Compound & Space group & Functional & Remark & net magnetization [μB per atom] \\
\hline
AlZn$_{2}$Sc$_{3}$B$_{12}$ & P6/mmm & r2SCAN meta-GGA & - & 0.00 \\
Ta$_{3}$Sc$_{2}$CoBa$_{6}$O$_{18}$ & P$\bar{3}$m1 & r2SCAN+rVV10 & - & 0.00 \\
Ca5Si2N6 & C2/m & DFT (PBEsol) & - & 0.00 \\
Ni$_{4}$Co$_{3}$LiSi$_{14}$ & Immm & r2SCAN meta-GGA & - & 0.00 \\
Ir$_{2}$Tb$_{3}$Li & P$\bar{3}$m1 & r2SCAN meta-GGA & 4f moments left out & 0.00 \\
ZnCa$_{2}$Sb$_{2}$ & Pm & r2SCAN+rVV10 & - & 0.00 \\
Au$_{3}$PtK$_{3}$ & Cmcm & r2SCAN+rVV10 & - & 0.00 \\
TaO$_{5}$As & C2 & r2SCAN meta-GGA & - & 0.00 \\
Nb$_{4}$O$_{3}$N & Pm$\bar{3}$m & r2SCAN meta-GGA & - & 0.01 \\
OsGaAl & Fdd2 & r2SCAN meta-GGA & - & 0.00 \\
Ta$_{5}$Sc$_{3}$B$_{18}$ & R32 & r2SCAN meta-GGA & - & 0.00 \\
MgBa$_{3}$Te$_{2}$S$_{3}$ & P6$_{3}$/mcm & r2SCAN+rVV10 & - & 0.00 \\
Sr$_{3}$La$_{2}$Al$_{2}$O$_{11}$ & C2/c & r2SCAN meta-GGA & - & 0.00 \\
Tl2Ta3NbO11 & C2/c & r2SCAN meta-GGA & - & 0.00 \\
Sr2CaWO6 & P21/c & HSE06 hybrid DFT & - & 0.00 \\
Mn$_{2}$Ni$_{3}$Mg$_{8}$O$_{13}$ & P1 & r2SCAN meta-GGA & - & 0.08 \\
MoO$_{3}$ & P6$_{3}$/mcm & r2SCAN+U & - & 0.00 \\
AgCu3O2 & R-3m & r2SCAN+U & - & 0.00 \\
Al$_{2}$MoWB$_{2}$ & Amm2 & r2SCAN meta-GGA & - & 0.00 \\
perovskite RhLaO$_{3}$ & - & r2SCAN meta-GGA & - & 0.00 \\
IrPdPt & P4/nmm & r2SCAN+rVV10 & the magnetic order is undecided & 0.13 \\
BeHg$_{4}$Se$_{5}$ & I$\bar{4}$ & r2SCAN+rVV10 & - & 0.00 \\
Y$_{3}$Ca$_{5}$Te$_{8}$ & P4/mmm & r2SCAN+rVV10 & - & 0.00 \\
BeNH & P4/nmm & vdW-DF-cx & - & 0.00 \\
Ti$_{3}$O$_{4}$F$_{4}$ & C222 & r2SCAN+U & - & 0.00 \\
BeY$_{6}$I$_{12}$ & P$\bar{1}$ & r2SCAN meta-GGA & - & 0.00 \\
Al$_{2}$Ga$_{2}$Bi$_{2}$O$_{9}$ & Pbam & HSEsol & - & 0.00 \\
CuTcSc$_{2}$ & Pmma & r2SCAN meta-GGA & - & 0.00 \\
KW2SbO8 & P1 & r2SCAN meta-GGA & - & 0.00 \\
AlZn$_{2}$AgS$_{4}$ & Pmn2$_{1}$ & HSE06+D3 & - & 0.00 \\
CdTe & P4$_{2}$/mnm & r2SCAN+rVV10 & - & 0.00 \\
SnGaLaSrO$_{6}$ & Pc & HSE06 hybrid DFT & - & 0.00 \\